Crystal	Space group	System	Method	Remark	Result
m-ZrO2 (001) slab in vacuum (P21/c, 6 cation layers)	-	each surface carrying 2 added H2O per 27 Å²	r²SCAN+rVV10	not checked against measurements	mean Bader charge of the cations in cation layer 1, counted inward from the surface and averaged over the two faces 2.67 e; mean Bader charge of the cations in cation layer 2, counted inward from the surface and averaged over the two faces 2.67 e; mean Bader charge of the cations in cation layer 3, counted inward from the surface and averaged over the two faces 2.67 e
an isolated pair of neutral F and Ru atoms	-	lowest electronic state found, spin-unrestricted	scalar-relativistic r²SCAN	-	N↑ − N↓ at 0.2 Å separation 3; N↑ − N↓ at 0.25 Å separation 3; N↑ − N↓ at 0.3 Å separation 3; N↑ − N↓ at 0.35 Å separation 3; N↑ − N↓ at 0.4 Å separation 3; N↑ − N↓ at 0.45 Å separation 3
the reaction Ru(PF3)* → Ru* + PF3* on Al-terminated RuAl(100)	-	-	r²SCAN+rVV10//rev-vdW-DF2	this method puts whole depositions too far uphill; an adsorbate has partly split	reaction energy with each species adsorbed separately 0.49 eV
Ru (0001), bare	-	reaction Hf(MeCp)2Me(OMe) → Hf(MeCp)2(OMe)* + Me* (Hf(MeCp)2Me(OMe) = methoxo(methyl)bis(methylcyclopentadienyl)hafnium) at a full inhibitor layer of butylphosphonic acid (bound by BuPO3H2 → PC4H10O3* + ½ H2; 5.7 per nm²), at a gas pressure of 10 Pa, in a 1.57 nm² simulation cell	transition-state theory on r²SCAN+rVV10	not checked against measurements; a surface atom is drawn up, over an unknown barrier; from a constrained structure, not a true saddle; the reference layer relaxed to a lower form; the top may be a constrained point on the way into the layer; with estimated vibrations	log10 of the pre-exponential factor for the reaction from the adsorbed state in s⁻¹ at 250 °C 10.5; log k (base 10, k in s⁻¹) for the surface reaction from the adsorbed state at 250 °C -59.3
MgO	-	point defect B_{i}, defects of charge +3, ignoring scattering from mobile carriers	r²SCAN + T-matrix and Boltzmann transport	this method missed its lab check on dopants that give free carriers; the defect's scattering is probably a little low	n_defect for a 10% reduction in κL at 300 K 1.7e+19 per cm³; n_defect for a 50% reduction in κL at 300 K 2.5e+20 per cm³
amorphous InGaZnO4 with a low mass density of 4.75 g cm⁻³	-	In atom (neighbours O at 2.11, 2.11, 2.12 and 2.13 Å; H at 1.89 Å; nearest metal Zn at 3.09 Å; 1.89 Å from the defect) at an O vacancy holding one H (charge 0; as H on metal; the missing O was bonded to 2 In and 1 Ga; nearest metals Ga at 1.7 Å, In at 1.9 Å, Ga at 3.3 Å, In at 3.4 Å and Zn at 3.7 Å)	HSE06 on r²SCAN geometries	not checked against measurements; a learned potential made the glass; this method's Ga and In couplings were 30 to 70% too small in two measured radicals; the isotropic part lacks core polarization; this form is never the stable one in HSE06	Fermi contact term for ¹¹⁵In 100 MHz; smallest-magnitude principal value of the ¹¹⁵In hyperfine tensor 96.0 MHz; ¹¹⁵In hyperfine coupling tensor principal component (intermediate in magnitude) 96.0 MHz; ¹¹⁵In HFCC (largest-magnitude principal component) 109 MHz
NH2/NH-terminated amorphous Si3N4 (4.3 NH2/nm², 4.3 NH/nm²)	-	reaction N-H* + HfCp(NMe2)3 → N-Hf(C5H5)(NMe2)2* + HNMe2 (HfCp(NMe2)3 = (cyclopentadienyl)tris(dimethylamido)hafnium) at a full inhibitor layer of pivalic acid (bound by tBuCOOH + NH2* → C5H9O2* + NH3; 3.4 per nm²), less one molecule per cell,, at a gas pressure of 10 Pa, in a 1.16 nm² simulation cell	transition-state theory on ωB97M-V//r²SCAN+rVV10	not checked against measurements; from a constrained structure, not a true saddle; its edge-sharing tetrahedra may be unusually reactive; one patch of a glass that a learned potential made; the slab has a lower form; with estimated vibrations	Arrhenius activation energy for reaction from the adsorbed state (250 °C) 3.63 eV; log k (base 10, k in s⁻¹) for the surface reaction from the adsorbed state at 250 °C -24.0; log10 γ (γ = reaction probability per collision) at 250 °C -35.3
4H-SiC	P63mc	Gd on Si's site, 4H polytype, quasi-cubic (k) Si site, charge -1, no free-carrier scattering, 1e20 defects/cm³, averaged over directions	PBEsol (partly with r²SCAN force constants) + T-matrix and Boltzmann transport	the same calculation in r2SCAN missed its lab check on dopants that give free carriers; the defect's scattering is probably a little low; from a small supercell, whose images affect the defect strongly	lattice thermal conductivity at 300 K with defect scattering from force-constant changes only 180 W/(m·K)
organosilicate glass (SiCOH) with CH3/Si = 1 (Si22C22O33H66 model)	-	one Xe atom, at the bottleneck of one simulation cell, centered 1.92 Å from the nearest atom of the unperturbed glass, shortest guest–host contact Xe···H 2.77 Å	r²SCAN on r²SCAN+rVV10 geometries	not checked against measurements; the glass is a bond-switching model	energy barrier for permeation from the gas phase to the highest saddle point on the most favourable path through the glass 1.32 eV; Ea for diffusion (highest transition state on the easiest route through the glass vs. the most stable site) 1.13 eV
zinc blende Si0.5Ge0.5	-	nearest-neighbor H_{i}–O_{i} pair, an ordered alloy, charge -1, Cs symmetry, local vibrational mode: the 3rd highest of 8, shared by the defect's O and H	r2SCAN	-	fraction of the mode's kinetic energy localized on the defect's O atom 0.43; fraction of the mode's kinetic energy localized on the defect's H atom 0.32; kinetic energy fraction of the mode localized on a Si neighbor at 1.60 Å from the defect H 0.24; tilt of the defect O atom's oscillation direction away from ⟨111⟩ 16 °
the aqueous conversion of [Cd(C2H2N3)(H2O)5]⁺ (octahedral, singlet, ligand bound by 1 ring N) to [Cd(C2H2N3)(H2O)4]⁺ (trigonal bipyramidal, singlet, ligand bound by 1 ring N)	-	balanced by liquid water; ligand, in any protonation state: 1,2,4-triazole	LC-ωPBE-D3(BJ)/SMD//B3LYP-D4 with no outer waters	not checked against measurements	standard Gibbs free energy change at 25 °C -1.7 kJ mol⁻¹
Si(111):H with one H per top Si	-	etch step (*Si)2SiCl2 + Cl2(g) → (*Si)SiCl3 + *SiCl (Cl2 breaking the Si-Si back bond; once the site has reacted with 1 HCl), 1.15 nm² surface cell	r²SCAN+rVV10	-	change in zero-point energy on adsorption, before reaction 0.02 eV